Formula	Space group	System	Theory	Remark	Maximum zone-center phonon frequency (no LO-TO splitting) [1/cm]
RuCuZn	P4/nmm	on the lattice of RuCuAl	PET-MAD-S 1.6 (machine-learned potential)	without LO-TO splitting	260
Ga2GeS	I-42d	at 4 GPa	DFT (PBEsol)	without LO-TO splitting	308
In3Ga2As2P3	R3m, #160	-	PET-MAD-S 1.6+D3(BJ) (machine-learned potential)	without LO-TO splitting	369
TaB2F8	C2/m, #12	-	r2SCAN+rVV10	without LO-TO splitting	1272
K2ThGeSeS3	Pm, #6	lattice fixed to that of K2ThSnSeS3	DFT (PBEsol)	without LO-TO splitting	273
Sr2MgBN3	P4/mmm, #123	-	DFT (PBEsol)	without LO-TO splitting	1738
Pt4Ag	I4/m	on the lattice of Pt4Cu	DFT (PBEsol)	without LO-TO splitting	223
Zr2Pt2GaSb	I-42d	+2.4% uniaxial strain along [110], other dimensions held	DFT (PBEsol)	without LO-TO splitting	225